Compound  Symmetry  Case  Functional  Remark  Result
saddle point for the gas-phase Rh(CH3O)2Cl + CH3OH → Rh(CH3O)3 + HCl protonolysis reaction  -  singlet path  ωB97X-D3(BJ)  -  length of the developing hydrogen–chlorine bond 1.36 Å; Mayer bond index for the forming H-Cl bond 0.79
reaction ZrCp2Cl2* + SiH3* → ZrCp2Cl* + SiH3Cl* on Si-terminated ZrSi2(021) (axes c < a < b)  -  -  harmonic transition-state theory on r2SCAN+rVV10//rev-vdW-DF2  the same calculation in rev-vdW-DF2 missed its lab check on barriers; the barrier may be far too high, as the path may not begin at the reactant's lowest pose  base-10 logarithm of the per-site forward rate constant in s⁻¹ at 200 °C and unit coverages -4.5; base-10 logarithm of the per-site forward rate constant in s⁻¹ at 300 °C and unit coverages -1.6; base-10 logarithm of the per-site forward rate constant in s⁻¹ at 400 °C and unit coverages 0.5; log10 kb (s⁻¹ per site, unit coverages) at 300 °C 9.0
GaN  -  hydrogen–iron defect pair (H_i–Fe_Ga), net spin 5 μB at charge +1 and 4 μB at charge 0, in a metastable form at charge +1  DFT (r2SCAN)  one vibration describes it poorly; such values missed their lab check  Huang–Rhys factor for lattice relaxation after the charge-state change 0 → +1, evaluated in charge state +1 9.6; effective phonon frequency ħΩ for charge state +1 in the +1/0 configuration coordinate diagram 47 meV; Huang–Rhys factor for lattice relaxation after the charge-state change +1 → 0, evaluated in charge state 0 23; effective phonon frequency ħΩ for charge state 0 in the +1/0 configuration coordinate diagram 52 meV
a rearranged form of bare C54-TiSi2(001), after adsorbing 23.0 O per nm²  -  1.57 nm² cell  r2SCAN+rVV10  a rebuilt layer, which a real surface needn't reach; from a provisional projection  mean ICOHP before surface modification of the Ti–Si and Ti–Ti backbonds that stay unbroken (surface Ti that binds 1 of the added O atoms) -1.55 eV; mean ICOHP of the retained back-bonds between surface Ti bound to 1 newly introduced O and its Si and Ti neighbours, following modification -1.52 eV
(001)-oriented silicon (2×1 surface, bare apart from the active site)  -  band of the bend of SiH bonded to three Si (2 modes per cell) at the reacting site before the step Br* + H* → HBr(g) (at the two atoms of one dimer (Si-Br and Si-H)), 2.4 nm² cell  r2SCAN+rVV10  -  intensity-weighted band centre (harmonic) 619 1/cm; ω_harm (D in place of H) 457 1/cm
MgO  -  oxygen-site nitrogen (NO), net spin 2 μB at charge +1 and 1 μB at charge 0  DD-r2SCAN  -  ΔQ in the one-dimensional configuration coordinate diagram (+1/0) 1.46 amu^½ Å; largest atomic displacement between the +1 and 0 charge states 0.12 Å
Zn3 cluster adsorbed on clean RuAl(110)  -  lowest form found, unreacted with the surface  r2SCAN+rVV10  this method missed its lab check; the program warned about an electronic state; the slab's magnetism may be an artefact  Eb/n relative to isolated adatoms (positive = attractive) 0.20 eV; ΔE for detaching one adatom to infinite separation on the surface 0.32 eV; E/atom above the bulk metal -0.50 eV; Eb = (E_slab + n E_atom − E_cluster/slab)/n 2.19 eV
hydroxylated α-Al2O3(0001) surface with 15.3 bridging OH groups per nm²  -  C atom (bonded to 3 H and O; one of 4 alike) of intact adsorbed Zr(OMe)4, coverage 0.73 per nm²  r2SCAN+rVV10  -  C-H bond distance 1.10 Å; C-O bond distance 1.40 Å; perpendicular height above the outermost heavy atom of the adsorbate-free substrate 3.3 Å
aqueous cleavage of the Si-B bond of Si(OH)3-BH3⁻ (a cluster model of boron-doped silicon) by F⁻  -  3 further explicit waters, etchant at 1 mol/L, dissociative path  ωB97M-V/SMD//B3LYP-D4  this method missed its lab check; continuum solvation is poor at so high a charge  electronic energy of the exit-channel complex relative to the separated-reactant asymptote -131.8 kJ mol⁻¹
non-crystalline In-Zn oxide of metal composition In:Zn = 1:5  -  O atom (neighbours Zn at 1.97 Å (which has 4 O), Zn at 2.03 Å (5 O), In at 2.21 Å (6 O), In at 2.22 Å (6 O); 3.74 Å from the defect) at an O vacancy (charge +2; the missing O was bonded to 3 In; nearest metals In at 2.1 Å, In at 2.3 Å, In at 2.9 Å, Zn at 2.9 Å and Zn at 3.1 Å), 1 eV broadening, energy scale calibrated to ZnO's measured peak  r2SCAN with half a core hole  such values missed their lab check; a learned potential made the glass; includes a lasting rearrangement of the glass  O K-edge absorption onset at a cross section of 0.25 Mb 531.46 eV; absorption-weighted mean photon energy ⟨E⟩ at the O K edge from 528 to 548 eV 538.57 eV; energy position of peak 1 of 4 in the O K-edge X-ray absorption near-edge structure 533.5 eV; hν at the 2nd of 4 O K-edge absorption maxima 537.0 eV; energy position of peak 3 of 4 in the O K-edge absorption spectrum 539.3 eV; energy position of peak 4 of 4 in the O K-edge X-ray absorption near-edge structure 543.9 eV
Co on Mo's site beside a vacancy of Te in free-standing monolayer 2H-MoTe2  -  -  rev-vdW-DF2  a lower bound, as the guest's own compounds aren't counted; not checked against measurements  E_form (neutral, Mo-rich, hcp Co reservoir) 2.83 eV; E_form (neutral, Te-rich, hcp Co reservoir) 2.57 eV
amorphous In-Ga-Zn-O (In:Ga:Zn = 1:2:1)  -  Ga atom (with a share of the trapped electrons; neighbours O at 1.93, 1.94, 1.97 and 2.06 Å; nearest metal In at 2.72 Å; 1.79 Å from the defect) at an O vacancy with one H 3.3 Å away (charge -1; as H on metal; the missing O was bonded to 2 Ga and 1 Zn; the metals nearest to the vacant site are In at 1.5 Å, Ga at 1.8 Å, Zn at 2.1 Å, In at 3.2 Å and Ga at 3.3 Å)  HSE06 on r2SCAN geometries  such values missed their lab check; a learned potential made the glass; metals trap two of the electrons, and in HSE06 such forms are almost never as stable as charge +1  ⁷¹Ga quadrupole coupling constant (C_Q) 6.7 MHz; electric field gradient asymmetry parameter 0.74
PtAl2  Fm-3m  fluorite-type structure, in shear on (111) along [1-10], other stresses relaxed  DFT (PBEsol)  past the first instability in r2SCAN  shear force per unit deformed area at 10.5% shear strain 2.91 GPa; shear force per unit deformed area at 11.3% shear strain 2.96 GPa; shear force per unit deformed area at 12.2% shear strain 2.90 GPa; shear force per unit deformed area at 14% shear strain 2.50 GPa
polar orthorhombic (Pca21) HfO2 with Sc on 12.5% of the cation sites and compensating vacancies on 3.12% of the O sites  -  clamped to the polar phase's (111) plane at -2% biaxial strain, in its own lowest orientation, one quasi-random Hf28Sc4O62 cell  HSE06 on r2SCAN+rVV10 geometries  not checked against measurements  total energy difference with respect to the Pca2_1 ferroelectric film -1.1 meV per formula unit
non-crystalline In-Zn oxide of metal composition In:Zn = 1:3  -  O atom (bonded to 1 In and 3 Zn; 2.88 Å from the defect) at interstitial H (charge -1; as H on metal; nearest metals Zn at 1.6 Å, In at 1.9 Å, Zn at 2.7 Å, Zn at 3.0 Å and Zn at 3.1 Å)  HSE06 on r2SCAN geometries  such values missed their lab check; a learned potential made the glass; usually not the lowest form at this charge  electric quadrupole coupling constant C_Q of the O-17 nucleus 2.22 MHz
MoO2* → MoO* + O* on Mo(110) already carrying 7.1 × 10¹⁴ C adatoms/cm²  -  1.12 nm² cell  rev-vdW-DF2  this method missed its lab check on clean surfaces' barriers; the surface itself rearranges; the layer has a lower arrangement that the search missed; the search may have missed a lower arrangement of the layer; may include a further rebuilding of the surface  forward barrier Ea,fwd, referenced to the adsorbed reactant 1.33 eV
bare Ru(0001)  -  C atom (bonded to H, 2 C and Mo; C-C 1.47 to 1.48 Å, C-Mo 2.23 Å) of intact adsorbed Mo(C6H6)2, coverage 0.99 per nm²  PBEsol ΔSCF on r2SCAN+rVV10 geometries  not checked against measurements; partly dissociated, with a bond stretched by over 18%; at best metastable, as a reacted form is lower  core-level C 1s binding-energy shift (relative to C bonded to H, 2 C and Mo in gaseous Mo(C6H6)2, after adding the adsorbate-free surface's work function) -1.06 eV
Pd at the coincidence interface of Mo(110) with Ta-terminated WC-type TaN(0001)  -  substituting on the most compressed Mo site, one solute atom per 1.05 nm², matched at 15:14 surface cells, rotated by 0.4°, TaN strained by 1.4% and -0.7%  DFT (r2SCAN)  not checked against measurements; an idealized interface, with no sites tried inside the TaN  energy change on moving the solute from a substitutional site in bulk Mo to the segregation site 0.18 eV
Hf0.5Zr0.5O2/SiO2/Si(001)  -  interstitial H (charge +1; 4.9 Å into the amorphous Hf0.5Zr0.5O2 from the SiO2/Hf0.5Zr0.5O2 interface nearest the channel's upper face; nearest its centre are H at 0.0 Å, O at 1.0 Å and O at 1.8 Å) in a stack  PBEsol on HSE06 geometries  atoms' shifts narrowly missed their lab check; one small model of the interface  change in initial-state Zr 3d binding energy caused by the defect at one atom 2.7 Å from its centre 0.29 eV; initial-state ΔBE(O 1s) due to the defect (avg. of 2 atoms, 2.8 Å from defect center) 0.06 eV; change in initial-state Hf 4f binding energy caused by the defect at one atom 2.9 Å from its centre 0.10 eV; change in initial-state O 1s binding energy caused by the defect at one atom 2.9 Å from its centre 0.06 eV; initial-state ΔBE(O 1s) due to the defect (avg. of 2 atoms, 3.3 Å from defect center) 0.12 eV; change in initial-state Zr 3d binding energy caused by the defect at one atom 3.5 Å from its centre 0.17 eV
H interstitial near the Si(111) interface with SiO2  -  0.8 Å into the Si from interface 1, bonded to 2 Si at charge +1, bonded to 1 Si at charge -1  hybrid DFT (HSE06)  one site in one model; a metastable level; this method missed its lab check  Fermi energy relative to the Si VBM at which charge states +1 and 0 are equally stable 1.06 eV; E_CBM(Si) − ε(+1/0) 0.07 eV; ε(+1/0) − E_VBM, a-SiO2 4.56 eV; separation between the amorphous SiO2 conduction-band edge and the +1/0 trap level, EC − Et 2.92 eV
a shorted capacitor of polar (Pca21) ZrO2 (001) between NiO2-ended LaNiO3(001) electrodes  -  8 cation planes thick, cubic perovskite LaNiO3 strained to fit the film, abrupt single-domain model, polarization counted from cubic fluorite  RPBE on r2SCAN+rVV10 geometries  not checked against measurements; the electrode is strained by up to 5.7%; an electrode reconstructed; sensitive to spin; carriers spilled into the film in r2SCAN+rVV10, so barriers and fields reflect a pinned band edge, not the interface  out-of-plane E-field in the film (negative if depolarizing) -0.1 MV/cm
Hf0.5Zr0.5O2 (Pca2₁) doped with Ce at 12.5% of the cation sublattice  -  clamped to the polar phase's (111) plane at -2% biaxial strain, in its own lowest orientation, one quasi-random Hf14Zr14Ce4O64 cell  r2SCAN+rVV10  -  mean qB(Ce) 2.41 e; mean qB(Hf) 2.73 e; mean qB(Zr) 2.69 e; mean qB(O) -1.33 e
AlN  -  magnesium–calcium defect pair (MgAl–CaAl), charge 0, spin 1, about Cs symmetry, nucleus: Al with 4 N at 1.83 to 1.92 Å, 1.92 Å from the atom with the most spin, mean of 2 alike  PBEsol on HSE06 geometries  the ground state is unsure  e²qQ/h of ²⁷Al 6.41 MHz; N↑ − N↓ in the atom's Voronoi cell -0.002 electrons
antipolar orthorhombic (Pbca) Hf0.5Zr0.5O2 with Y on 12.5% of the cation sites and compensating vacancies on 3.12% of the O sites  -  clamped to the polar phase's (001) plane at -2% biaxial strain, in its own lowest orientation, one quasi-random Hf14Zr14Y4O62 cell  HSE06 on r2SCAN+rVV10 geometries  not checked against measurements  offset of the highest occupied level from that of the polar Pca2_1 film, aligned at the anions -0.15 eV; ΔE_CBM vs polar Pca21 film (anion alignment) -0.19 eV
bimolecular gas-phase insertion step GeH2 + InF3 → In(GeH2F)F2  -  -  CCSD(T)//ωB97X-D3(BJ)  -  ΔrH(298 K) -238.1 kJ mol⁻¹
vapor-phase conversion of Ru(CH2CHCHCH2)(CO)2 into RuH(CH2CHCHCH2)(CH3)(CO)2 via CH4 oxidative addition  -  -  transition-state theory with Eckart tunneling on PW6B95-D3(BJ)//ωB97X-D3(BJ)  the same calculation in ωB97M-V missed its lab check on rates; may be far slower at low pressure  log10 of the high-pressure-limit rate constant (cm³ molecule⁻¹ s⁻¹) at 100 °C -23.8; log10 of the high-pressure-limit rate constant (cm³ molecule⁻¹ s⁻¹) at 200 °C -21.6; log10 of the high-pressure-limit rate constant (cm³ molecule⁻¹ s⁻¹) at 300 °C -20.1; log10 of the high-pressure-limit rate constant (cm³ molecule⁻¹ s⁻¹) at 400 °C -19.0
Pt(CH2)(CH3)(CO)2(ads) → Pt(CH3)(CO)2(ads) + CH2(ads) on Pt(111)  -  -  rev-vdW-DF2  this method missed its lab check; a bond is so stretched that an adsorbate may be little more than its pieces; a ligand is bound by another atom than usual; the barrier may be far too high, as the path may not begin at the reactant's lowest pose  forward barrier Ea,fwd, referenced to the adsorbed reactant 0.68 eV
step Si2H6* + I* → SiH3SiH2* + HI* on Si-terminated Mo3Si(110) at a pre-existing I coverage of 5.9 per nm²  -  1.35 nm² cell  optB88-vdW//rev-vdW-DF2  the same calculation in rev-vdW-DF2 missed its lab check on clean surfaces' barriers; the barrier may be too high, as the path starts above the reactants' lowest state; the layer rearranges into a higher form than its reference, and a lower one may exist  reverse activation barrier from the separately adsorbed products 1.22 eV
N on O's site near the interface of amorphous HfO2 on amorphous In3GaZn2O8  -  0.5 Å into the amorphous HfO2 from interface 1, at a site bonded to 2 Hf + 1 In + 1 Zn  TASK  one site in one model; includes a wider rearrangement of the stack; not converged with the cell's size; the same calculation in HSE06 missed its lab check  effective correlation energy U_eff at charge state +4 0.11 eV; effective correlation energy U_eff at charge state +3 -0.97 eV; effective correlation energy U_eff at charge state +2 1.12 eV; effective correlation energy U_eff at charge state +1 -0.31 eV
clean Ge(100)-p(2×2) surface with asymmetric dimers  -  surface Ge atom (bonded to 3 Ge, and to F of the adsorbate; 0.4 Å below the adsorbate-free surface's top heavy atom) beside reacted SF4 (split into F2S (on Ge) and 2 × F (on Ge)), coverage 0.78 per nm²  HSE06 ΔSCF on r2SCAN+rVV10 geometries  its lab check passed, but had no case like this; a 3p hole stands in for the 3d one; other products may be lower  Ge 3d5/2 binding energy (referenced to the vacuum level of the adsorbate-free surface, calibrated to one measured line) 34.19 eV; ΔBE(Ge 3d5/2) vs. the substrate peak 0.37 eV
amorphous Ga-Zn oxide (Ga:Zn = 1:1)  -  O atom (of a hydroxyl; neighbours Ga at 1.86 Å (which has 4 O), Zn at 1.97 Å (4 O); H at 0.986 Å; 0.99 Å from the defect) at interstitial H (charge +1; as a hydroxyl; nearest metals Ga at 2.4 Å, Zn at 2.4 Å, Ga at 2.7 Å, Ga at 2.7 Å and Zn at 2.9 Å), 1 eV broadening, energy scale calibrated to ZnO's measured peak  r2SCAN with half a core hole  not checked against measurements; a learned potential made the glass; includes a lasting rearrangement of the glass  absorption cross-section at the only O K-edge peak 1.61 Mb
Zn4SeS3  P-43m  Ba on Zn's site, an ordered alloy  DD-RSH-CAM  a further charge may be stable  highest stable charge state 1 e; q_min (lowest stable charge state) 0.00 e